First-principles data

Crystal  Symmetry  Case  Method  Remark  Result
amorphous In-Ga-Zn-O (In:Ga:Zn = 3:1:1)  -  In atom (bonded to 5 O; 2.91 Å from the defect) at interstitial H (charge -1; as a hydroxyl; nearest metals Zn at 2.4 Å, In at 2.6 Å, Ga at 2.6 Å, In at 2.7 Å and In at 2.9 Å)  DFT-r2SCAN  not checked against measurements; a learned potential made the glass; metals trap two of the electrons, and in HSE06 such forms are almost never as stable as charge +1; includes a lasting rearrangement of the glass; without the cell's charged background, about 0.2 eV higher per unit of positive charge; with the core hole its sign may differ  initial-state In 1s core-level binding energy shift relative to the In average in the defect-free film 0.47 eV; In 1s binding energy shift without final-state effects, relative to the same atom in the absence of the defect 0.26 eV
4H-SiC  -  Ge$_{Si}$-B$_{C}$ complex, 4H polytype, charge 0, spin 1/2, on the hexagonal site of Si and the quasi-cubic site of C, about C1 symmetry, nucleus: Ge with 3 C at 1.94 to 1.99 Å and 1 B at 2.01 Å, part of the defect, 2.01 Å from the atom with the most spin  DFT-HSE06  -  C$_{Q}$(⁷³Ge) -22.4 MHz; EFG asymmetry parameter η 0.62; Voronoi spin population of the atom 0.068 electrons; integrated s spin density inside the atomic PAW sphere 0.002 electrons; p contribution to the site's PAW-sphere spin magnetisation 0.061 electrons; d-projected spin magnetization within the atom's PAW sphere 0.009 electrons
hexagonal VN  P$\bar{6}$m2  interstitial Ta (Ta$_{i}$) diffusion  PBEsol on r2SCAN geometries  not checked against measurements; a lower path may be missing  migration barrier within the (001) plane 3.54 eV; solution energy at the highest saddle point, relative to bulk Ta 13.37 eV
gaseous FeCpCl  -  name: chloro(cyclopentadienyl)iron  B2GP-PLYP-D3(BJ)//ωB97X-D3(BJ)  not checked against measurements; this method's vertical and adiabatic electronic energies are in an impossible order, so at least one is poor  vertical ionization energy 8.44 eV
interstitial N in the subsurface region of the Mo/Si-terminated tetragonal MoSi$_{2}$(110) surface  -  N areal density 1.9 nm⁻², energetically preferred site between 2.15 and 4.3 Å deep  rev-vdW-DF2  -  lowest of three vibrational eigenfrequencies with only the N atom free to move 453 cm^-1; N vib. freq. (fixed host, 2nd highest of 3 modes) 571 cm^-1; highest of the three N normal-mode frequencies in a rigid host 761 cm^-1
clean (110) surface of tantalum  -  surface Ta atom (bonded to 2 H and 10 Ta; level with the adsorbate-free surface's top heavy atom; one of 3 alike) beside reacted trisilylamine (split into H3NSi3 (on Ta) and 6 × H (on Ta)), θ = 0.81 nm⁻²  r2SCAN on r2SCAN+rVV10 geometries  other products may be lower  Ta Bader charge (ground state) 0.27 e; Bader charge of Ta with the core hole (hole charge included) -0.45 e; peak-to-peak variation of the initial-state tantalum 4f7/2 shift among like atoms 0.09 eV
amorphous Si$_{2}$N$_{2}$O with NH$_{2}$, OH and NH surface densities of 1.7, 3.4 and 3.4 nm⁻², respectively  -  etch step (*NH)(*O)SiF2 + HCl(g) → (*NH)SiClF2 + *OH (HCl breaking the Si-O back bond; once the site has reacted with 1 HF), reacting Si with initial Si–F 1.58, 1.60 Å, Si–O 1.62 Å and Si–N 1.68 Å, 1.62 Å bond cleaved, 1.18 nm² supercell  rev-vdW-DF2//r2SCAN+rVV10  r2SCAN+rVV10 missed its lab check on barriers; a higher saddle may lie on the way; its edge-sharing tetrahedra may be unusually reactive; one patch of a glass that a learned potential made; one site of one small amorphous model; the saddle covers only a later part of the step; the surface is metastable, as it has a lower form  E(TS) − E(separated reactants) 0.91 eV
CH$_{2}$CH$_{2}$CH$_{2}$CH$_{2}$CH$_{2}$ ring adsorbed on Rh(100)  -  -  detailed balance with unit sticking on optB88-vdW//rev-vdW-DF2  the same calculation in rev-vdW-DF2 missed its lab check on binding energies  log10(k$_{des}$/s⁻¹) at 200 °C 8.1; log10(k$_{des}$/s⁻¹) at 300 °C 9.5; log10(k$_{des}$/s⁻¹) at 400 °C 10.4
theta-Al$_{2}$O$_{3}$  C2/m  diffusion of O-site C via O vacancies, path: the lowest for long-range travel along one line, charge 0  DFT-HSE06  depends on the cell's size; not checked against measurements  lowest principal value of the migration dipole tensor, P$_{saddle}$ − ⟨P$_{ground}$⟩ with the ground state averaged over its orientations (positive when it dilates the lattice) -40.3 eV; second-largest eigenvalue of the migration dipole tensor P$_{sad}$ − ⟨P$_{gs}$⟩, ground state averaged over its orientations, positive sign for dilation 1.5 eV; largest principal value of the saddle-point elastic dipole tensor relative to the orientationally averaged ground-state dipole tensor (positive for lattice expansion) 57.2 eV
reaction Ru(tmm)(CO)3* → Ru(CH2C(CH)CH2)(CO)3* + H* on Al-terminated RuAl(100) precovered with 22.3 Ru per nm²  -  1.61 nm² cell, tmm: trimethylenemethane  harmonic transition-state theory on r2SCAN+rVV10//rev-vdW-DF2  the same calculation in rev-vdW-DF2 missed its lab check on clean surfaces' barriers; an adsorbed state may be short-lived; it may split as it lands; the program warned about an electronic state; the search may have missed a lower arrangement of the layer; may be too fast, as any rise to the separated fragments isn't counted  base-10 logarithm of the forward reaction rate constant in s⁻¹ at 200 °C 9.7; base-10 logarithm of the forward reaction rate constant in s⁻¹ at 300 °C 10.3; base-10 logarithm of the forward reaction rate constant in s⁻¹ at 400 °C 10.7
Si-I  -  Se$_{Si}$-In$_{Si}$ complex, charge 0, spin 1/2, about C3v symmetry, nucleus: Si with 4 Si at 2.36 Å, 4.49 Å from the atom with the most spin, mean of 3 alike  DFT-HSE06  probably depends on the cell's size; the isotropic part lacks core polarization  smallest-magnitude principal value of the ²⁹Si hyperfine tensor -9.11 MHz; ²⁹Si principal hyperfine coupling constant (intermediate in magnitude) -9.24 MHz; largest-magnitude principal component of A(²⁹Si) -9.30 MHz
zinc-blende InP  F-43m  C on P's site next to Se on P's site, charge 0  DFT-r2SCAN  such values missed their lab check, which had only other elements; one k-point can split like atoms by about 0.3 eV  initial-state chemical shift of the indium 3d binding energy for one atom 1.4 Å from the centre of the defect, referenced to the perfect lattice 0.07 eV; ΔE$_{B}$(In 3d) relative to the perfect crystal (initial state, mean of 2 atoms 3.0 Å from the defect centre) -0.23 eV; ΔE$_{B}$(In 3d) relative to the perfect crystal (initial state, mean of 2 atoms 3.4 Å from the defect centre) 0.33 eV; ΔE$_{B}$(P 2p) relative to the perfect crystal (initial state, mean of 2 atoms 3.6 Å from the defect centre) -0.01 eV; initial-state chemical shift of the indium 3d binding energy for one atom 4.1 Å from the centre of the defect, referenced to the perfect lattice -0.26 eV; initial-state chemical shift of the indium 3d binding energy for one atom 4.6 Å from the centre of the defect, referenced to the perfect lattice 0.40 eV
clean (0001) surface of cobalt  -  C atom (bonded to 3 H and N; one of 6 alike) of intact adsorbed SiH(NMe2)3, θ = 1.19 nm⁻²  r2SCAN+rVV10  at best metastable, as a reacted form is lower  minimum C–H bond length 1.09 angstrom; C-H bond length (max) 1.10 angstrom; internuclear distance of the carbon-nitrogen bond 1.45 angstrom; height above the topmost non-hydrogen atom of the adsorbate-free surface 3.9 angstrom
gaseous Pt(CO)2(PMe3)  -  name: dicarbonyl(trimethylphosphine)platinum  ωB97M-V//ωB97X-D3(BJ)  not checked against measurements  vertical ionization energy 7.74 eV; first adiabatic ionization energy 6.92 eV; vertical electron affinity 0.29 eV; AEA 0.44 eV; first VDE of the corresponding monoanion 0.60 eV
interstitially incorporated H close to where an amorphous HfO$_{2}$ film meets a single layer of WSe$_{2}$  -  ML WSe$_{2}$, d = 0.3 Å from interface 1, coordinated by 1 O for q = +1 and by 1 Hf for q = -1  HSE06+D3(BJ)  one site in one model; one charge is only metastable; this method missed its lab check  defect level (0/-1) above E$_{V}$ of a-HfO$_{2}$ 2.35 eV; (0/-1) charge transition level below the CBM of amorphous HfO$_{2}$ 3.20 eV
Zn-site-doped ZnO (P63mc, [Re]/([Re]+[Zn]) = 2.78%, N_Re = 1.2×10²¹ cm⁻³)  -  periodic charge-neutral dopants, lattice of the undoped crystal from r2SCAN, site point group 1, no spin-orbit coupling  DFT-r2SCAN  not checked against measurements; another form is close in energy, and other methods may prefer it  calculated centroid of the lowest majority-spin Re-d-derived gap state relative to E$_{VBM}$ 0.34 eV; calculated bottom of the lowest majority-spin Re d level in the gap (above the valence band edge) 0.32 eV; calculated upper bound of the lowest majority-spin Re d level within the band gap, measured from the VBM 0.36 eV; occupancy of the lowest-lying majority-spin Re d gap state 100 %; share on Re of the lowest majority-spin Re d level in the gap 64 %
substrate-free Hf$_{0.5}$Zr$_{0.5}$O$_{2}$ film with a thickness of 4 cation layers, cut parallel to the (011) plane of the polar Pca21 crystal  -  polar axis along c, alternating Hf and Zr planes, 1 OH⁻ adsorbed on the positive surface and 1 H⁺ on the negative surface per 37 Å² cell  LDA on r2SCAN+rVV10 geometries  not checked against measurements; the bare film is only metastable  ΔE per surface charge pair added by H$_{2}$O uptake, vs. the bare slab (negative if favorable) -3.605 eV
wurtzite GaN  -  Sc$_{Ga}$-B$_{Ga}$ complex, q = +1, S = 1/2, approximate Cs symmetry  DFT-HSE06  -  total spin population on the B atoms 0.00 electrons; total spin population on the Ga atoms -0.01 electrons; total spin population on the N atoms 1.02 electrons; total spin population on the Sc atoms 0.00 electrons
bcc W Σ9 (114)[1$\bar{1}$0] symmetrical tilt grain boundary containing Ta  -  1.17 solute atoms/nm²  DFT-r2SCAN  this method missed its lab check  min. E$_{seg}$, E(most stable segregation site) − E(most stable site in bulk W) -0.67 eV
bare Pd(111)  -  ordered monolayer of the carboxylic acid C9H18O2 (R-COOH → RCOO* + ½ H2, R = octyl), 5.09 molecules per nm², 1 per cell  rev-vdW-DF2  this kind of calculation missed its lab check; r2SCAN+rVV10's magnetism here may be an artefact  film thickness from the topmost atom of the uncoated substrate to the topmost atom of the monolayer, ignoring hydrogen 11.7 angstrom
amorphous InZnO_x (In/Zn = 1/2)  -  O atom (neighbours Zn at 1.98 Å (which has 4 O), Zn at 1.99 Å (4 O), Zn at 2.00 Å (4 O), In at 2.08 Å (5 O); 2.38 Å from the defect) at an O vacancy (charge +2; the missing O was bonded to 2 In and 2 Zn; nearest metals In at 2.4 Å, Zn at 2.5 Å, Zn at 2.7 Å, In at 2.8 Å and Zn at 2.9 Å)  DFT-r2SCAN  such values missed their lab check; a learned potential made the glass; includes a lasting rearrangement of the glass  ¹⁷O quadrupole coupling constant (C_Q) -3.37 MHz; EFG asymmetry parameter η 0.46
Pt(111)/Pca2_1-Hf$_{0.5}$Zr$_{0.5}$O$_{2}$(111)/Pt(111) junction in short circuit  -  6 cation planes thick, ordered alloy, fcc Pt strained to fit the film, abrupt single-domain model, polarization counted from cubic fluorite, with 1/2 O added and 1/2 H added for each outermost cation at its top interface, polarized toward the top interface  PBEsol with a finer k-mesh on r2SCAN+rVV10 geometries  the same calculation in HSE06 missed its lab check; an electrode reconstructed  E$_{C}$ − E$_{F}$ at the interface that the polarisation points away from 2.19 eV; electron barrier height for polarization directed toward the interface 2.43 eV; Φ$_{p}$ (P pointing away from the interface) 1.83 eV; hole Schottky barrier height with polarization pointing toward the interface 1.58 eV
amorphous In-Ga-Zn-O (In:Ga:Zn = 2:3:1)  -  O atom (bonded to 1 In, 2 Ga and 1 Zn; to 2 In and 2 Zn without the defect; 2.87 Å from the defect) at interstitial H (charge -1; as H on metal; nearest metals Zn at 1.7 Å, Zn at 2.0 Å, In at 2.4 Å, In at 2.8 Å and Ga at 3.6 Å)  DFT-r2SCAN  such values missed their lab check; a learned potential made the glass; usually not the lowest form at this charge; includes a lasting rearrangement of the glass  ¹⁷O quadrupole coupling constant (C_Q) 3.85 MHz; EFG asymmetry parameter η 0.66
Sn adatom on Ag(111)  -  unreacted with the surface  r2SCAN+rVV10  this method missed its lab check  energy required to remove the adatom from the surface to vacuum as a free atom 2.96 eV